formula, symmetry, system, functional, remark, result
gas-phase dissociative electron attachment e⁻ + Ta(NtBu) → Ta⁻ + NtBu, -, -, ωB97M-V//ωB97X-D3(BJ), not checked against measurements; an atom's spin-orbit lowering may be too small, "E_th (thermochemical, 0 K) 5.73 eV"
"amorphous MoO3 slab with a surface OH density of 4.1 per nm², modeling the native oxide on molybdenum", -, "tricarbonyl(trimethylenemethane)ruthenium adsorbed on a full inhibitor layer of 3-hexyne (bound by hexyne + H* → C6H11*; 2.7 per nm²), less one molecule per cell,, in-plane cell area 1.46 nm²", r2SCAN+rVV10, not checked against measurements; one patch of a glass that a learned potential made, "adsorption energy for molecular (undissociated) adsorption, negative if favourable -0.79 eV"
decomposition of adsorbed MoO2(CH3)I to adsorbed MoO2I and adsorbed CH3 on the Mo(110) surface, -, -, RPBE//rev-vdW-DF2, "the barrier may be too low, as DFT didn't follow the whole path", activation barrier relative to the adsorbed reactant 0.32 eV
hydroxylated (101) face of α-cristobalite SiO2 with 4.9 OH nm⁻² present as single silanols, -, "band of the Si-H stretch of SiH2 bonded to two O (2 modes per cell) at the reacting site after the step O-SiH3* + H2O → O-SiH2(OH)* + H2 (earlier: SiH3(NiPr2) binds at O-H and loses NiPr2 as HNiPr2), 1.6 nm² per periodic cell", r2SCAN+rVV10, such values missed their lab check in r2SCAN+rVV10; the product may have lower forms, lowest harmonic normal-mode frequency within the band 2241 cm^-1; harmonic frequency ω of the band's highest-frequency mode 2276 cm^-1
amorphous form of HfF4, -, "reaction Hf* + 4 F* + HI(g) → Hf vacancy + HfF3I(g) + HF(g) at a top Hf atom (originally bonded to 6 F), 1.39 nm² slab cell", RPBE//r2SCAN+rVV10, r2SCAN+rVV10 missed its lab check on which materials etch; one site of one small amorphous model, net reaction energy per atom removed 1.06 eV
attack of HF(aq) that breaks the Si–N bond of Si(NH2)2(OH)-N(SiH3)2 (a cluster representing silicon nitride), -, "plus 3 explicit H2O, etchant conc. 1 M, proceeding associatively", r2SCAN-D4/SMD//B3LYP-D4, this method missed its lab check, "ΔG_RC relative to isolated reactants (T = 25 °C) -9.5 kJ/mol; first transition-state free energy referenced to the reactants at infinite separation (silicon–fluorine bond formation, 25 °C) 9.7 kJ/mol; Gibbs energy change from the separated reactants to the first intermediate (adduct) at 25 °C -32.7 kJ/mol; Gibbs energy ΔG of transition state 2 (transfer of hydrogen) relative to the infinitely separated reactants at 25 °C -8.7 kJ/mol; ΔG(IM2) relative to isolated reactants (adduct, T = 25 °C) -7.0 kJ/mol; TS3 free energy relative to the reactants at infinite separation (Si-O bond-forming step with H transfer, T = 25 °C) 6.6 kJ/mol"
"thermal ALD of NiSi on Ni/Si-terminated NiSi(111) from NiCp2, then SiH3CH3", -, "doses: 10 Pa for 2 s then 100 Pa for 10 s, with 5 s purges", a mean-field microkinetic model on RPBE//rev-vdW-DF2 (worse than guessing on published processes), "this model missed its lab check; the model has no sink for the precursor's carbon, so any that stays limits growth; no growth of NiSi; that may be false, as this functional puts deposition too far uphill; not yet steady", net number of Ni atoms deposited per unit area per cycle at 300 °C 0.013 atoms/nm²; net number of Si atoms deposited per unit area per cycle at 300 °C 0.015 atoms/nm²; net number of Ni atoms deposited per unit area per cycle at 400 °C 0.00 atoms/nm²; net number of Si atoms deposited per unit area per cycle at 400 °C 0.052 atoms/nm²
amorphous In-Ga-Zn oxide (In:Ga:Zn = 4:1:1), -, "In atom (bonded to 5 O at 2.07 to 2.23 Å), defect-free, quenched sample 4", r2SCAN with semicore states, "such values missed their lab check, which had only other elements; a learned potential made the glass", QCC C_Q for In-115 377 MHz
gas-phase reaction Al(CH3CH(CH2)CH3)2Cp → Al(CH3CH(CH2)CH3)(CH3)Cp + CH3CHCH2, -, -, CCSD(T)//PBE0-D3(BJ), not checked against measurements, ΔH_r(T = 298 K) 79.5 kJ/mol
OH-terminated β-Ga2O3(010) (5.8 terminal and 5.8 bridging groups per nm²) with 2.9 HCl adsorbed per nm², -, "removal of one surface atom as GaCl3(g), 1.37 nm² slab cell", rev-vdW-DF2//r2SCAN+rVV10, not checked against measurements; an upper bound, "removal energy at the easiest site found, with any ligands taken from the surface 3.13 eV"
GaAs (F-43m) with Be on 1.56% of the Ga sites (3.4×10²⁰ cm⁻³), -, "periodic array of neutral dopants, at the undoped r2SCAN lattice, no spin-orbit coupling", LAK on r2SCAN geometries, the same calculation in HSE06 missed its lab check, "theoretical shift in band-gap energy when the undoped host is given as many holes, balanced by a uniform negative background charge 0.000 eV; optical gap widening in a charged cell of the undoped host with as many holes and a uniform negative background 0.281 eV; hole effective mass from the plasma frequency (undoped host in jellium, same p) 0.411 mₑ; unscreened intraband plasma energy ħω_p of the undoped host cell charged with an equal number of holes in jellium 1.07 eV"
gas-phase reaction SiPh4 → SiPh3 + Ph, -, -, ωB97M(2)//PBE0-D3(BJ), not checked against measurements, enthalpy of bond dissociation at 298 K 432.3 kJ/mol
(10-14) facet of MnCl2, -, "reaction Mn* + Cl* + Hhfac(g) → Mn(hfac)* + HCl(g) at a top Mn atom (originally bonded to 5 Cl), 1.58 nm² slab cell", r2SCAN+rVV10, not checked against measurements, reaction energy for uptake of the ligand 0.27 eV
orthorhombic black P, -, -, optB88-vdW, -, relaxed volume difference with respect to the rev-vdW-DF2 value 4.4 %
TiN(111) capped with a complete F layer in place of the next N layer, -, "MoF6 adsorbed, in-plane cell area 0.93 nm²", optB88-vdW//r2SCAN+rVV10, not checked against measurements; includes a rearrangement of the surface, "adsorption energy for molecular (undissociated) adsorption, negative if favourable -1.76 eV"
gas-phase dissociative ionization e⁻ + Mo(NCMe)2 → Mo(NCMe) + MeCN⁺ + 2 e⁻, -, NCMe: acetonitrile, B2GP-PLYP-D3(BJ)//ωB97X-D3(BJ), not checked against measurements, "E_th (thermochemical, 0 K) 12.54 eV"
polar Pca2_1 Hf0.5Zr0.5O2(001) slab between the (110) faces of two tungsten electrodes shorted together, -, "8 cation planes thick, ordered alloy, bcc W strained to fit the film, abrupt single-domain model, polarization counted from cubic fluorite, with La in place of all the outermost cations and 1/2 O removed for each outermost cation at its top interface", RPBE on r2SCAN+rVV10 geometries, "not checked against measurements; such voltages were far off in lab checks, mostly with the wrong sign", "built-in voltage V_bi (top minus bottom electron barrier, D = 0) 0.22 V"
β-N4Si3, "P6_3/m, #176", "O diffusing interstitially, path: the lowest for long-range travel along one line, charge -2", DFT-r2SCAN, a rival form or path lies close; not checked against measurements, "lowest principal component of the activation elastic dipole tensor, transition state minus the orientation average of the ground state (positive if the crystal expands) -8.7 eV; intermediate principal value of the saddle-point elastic dipole tensor relative to the orientation-averaged ground state (positive = expansive) -3.1 eV; max. principal value of the migration dipole tensor, transition state minus orientational average of the ground state (> 0 for expansion) 1.9 eV"
aqueous-phase [Ag(OH)2]−, -, "linear, spin multiplicity 1", B3LYP-D4/C-PCM with no outer waters, -, harmonic wavenumber of the highest-frequency mode 3796 cm^-1
gas-phase dissociative electron attachment e⁻ + IrMe(CO)3 → IrMe(CO)2⁻ + CO, -, -, r2SCAN-D4//ωB97X-D3(BJ), not checked against measurements, "E_th (thermochemical, 0 K) 0.23 eV"
"initially bare Si(100), with buckled dimers (p(2×2)), then modified (added HCl: 0.8 per nm²)", -, "recoil ejection of Cl from the surface, kick along the outward normal to the Cl atom, which has 1 Cl-Si bond to the surface and is outermost, 1.18 nm² cell at 0 K", r2SCAN molecular dynamics, not checked against measurements, estimated outward kinetic energy of the ejected Cl atom after a recoil of 5.064 eV 0.15 eV; estimated outward kinetic energy of the ejected Cl atom after a recoil of 6.051 eV 1.36 eV
amorphous InGaZnO4 (cooled at 270 K/ps), -, "O atom (bonded to 1 Ga and 3 Zn at 1.83 to 2.24 Å), defect-free, quenched sample 3", HSE06 on r2SCAN geometries, such values missed their lab check; a learned potential made the glass, ¹⁷O quadrupolar coupling constant C_Q -3.19 MHz
the gas-phase dissociation SiH2F2 → SiH2F + F, -, -, B2GP-PLYP-D3(BJ)//ωB97X-D3(BJ), not checked against measurements, dissociation energy at 0 K 6.77 eV
W(110) (clean surface), -, "reaction Hf(NEtMe)4 → C12H31HfN4* + H* (by C-H scission; Hf(NEtMe)4 = tetrakis(ethylmethylamido)hafnium) at a full inhibitor layer of ethanol (bound by EtOH → C2H5O* + ½ H2; 6.7 per nm²), in-plane cell area 1.48 nm²", rev-vdW-DF2//r2SCAN+rVV10, "not checked against measurements; the inhibitors move aside, over an unknown barrier", energy change of reaction from isolated reactants to adsorbed products 0.97 eV
vitreous TiO2, -, "reaction Ti-O + H2O → Ti-OH + H-O of one molecule with one Ti-O bond, single reaction site picked for a low TS: breaking bond 1.92 Å, first shell of attacked Ti 5 O, first shell of leaving O 3 Ti, angles to the bond at leaving atom 105° and 114°", PBE0-D3(BJ) on r2SCAN+rVV10 geometries, a learned potential made the glass; the attacked bond doesn't fully break, theoretical gamma-point energy gap of the simulation cell at the TS geometry 4.97 eV; theoretical Γ–Γ gap of the periodic cell in the product configuration 4.97 eV
bare Co(0001), -, "etch step NF3(g) → 2 F (each on 3 Co) + NF (on 3 Co) (NF3 breaking its N-F bond), 0.84 nm² cell", r2SCAN+rVV10, not checked against measurements, E_a from the adsorbed state 0.03 eV; TS energy relative to separated reactants -0.37 eV; activation barrier in the reverse direction 6.26 eV; max_(i<j) (E_j − E_i) along the reaction path 0.03 eV
cubic CaF2, -, Zr replacing Ca (Zr_{Ca}), G0W0 from r2SCAN + r2SCAN relaxation energies, less sure for a partly filled d or f shell; the host's gap may be too narrow; not converged with the cell's size; not checked against measurements, (2+/+) thermodynamic transition level above the valence band edge 7.27 eV
polar orthorhombic HfO2 (space group 29) with cation-site Ca at 6.25% and compensating O vacancies on 3.12% of the O sublattice, -, "Hf30Ca2O62 SQS (one configuration), (111) film, in-plane strain -2% biaxial, single domain, long axis labelled 1, polarization axis labelled 3 with its sense taken from the fluorite parent", r2SCAN+rVV10, not checked against measurements, elastic stiffness coefficient c11 (Voigt notation) 414 GPa; elastic stiffness coefficient c22 (Voigt notation) 388 GPa; elastic stiffness coefficient c33 (Voigt notation) 386 GPa; elastic stiffness coefficient c23 (Voigt notation) 134 GPa; elastic stiffness coefficient c13 (Voigt notation) 139 GPa; elastic stiffness coefficient c12 (Voigt notation) 173 GPa
SiClOH/t-WSi2(112) (Si-terminated), -, -, rev-vdW-DF2, -, "shortest adsorbate-surface Si-Si bond length 2.29 angstrom; shortest Si-W distance (adsorbate Si, surface W) 2.52 angstrom; d_O–H of the adsorbed species 0.97 angstrom; d_O–Si of the adsorbed species 1.66 angstrom; d_Si–Cl of the adsorbed species 2.11 angstrom"
isolated neutral C–Nb atom pair, -, "spin-polarized (unrestricted), lowest state found", scalar-relativistic ωB97M-V, unlike r2SCAN's, net number of unpaired spins at a separation of 0.3 Å 1; net number of unpaired spins at a separation of 0.35 Å 1; net number of unpaired spins at a separation of 0.4 Å 1; net number of unpaired spins at a separation of 0.45 Å 1; net number of unpaired spins at a separation of 0.5 Å 1
"polar orthorhombic (Pca2_1) ZrO2, Gd on 12.5% of cation sites, Si on 6.25% of cation sites, compensating O vacancies on 3.12% of O sites", -, "zero stress, one Zr26Gd4Si2O62 SQS supercell, coherent switching, oxygen moving across the cation planes, Pbcm pathway", DFT (LDA), not checked against measurements; the polar phase is strongly distorted, switching barrier E_b 169.9 meV per formula unit; E_reversed − E_initial (dopants fixed in place) 22.3 meV per formula unit; half of the polarisation reversal 2P_s along the c-axis 77.6 μC cm⁻²
RhCl(PF3)2* → Rh(PF3)2* + Cl* on Rh(111) precovered with 6.4 Cl/nm², -, slab cell with a surface area of 1.57 nm², r2SCAN+rVV10//rev-vdW-DF2, the same calculation in rev-vdW-DF2 missed its lab check on clean surfaces' barriers; any barrier to entering the layer is left out; the slab's lower magnetic state isn't used, TS energy vs. gas-phase reactant -1.67 eV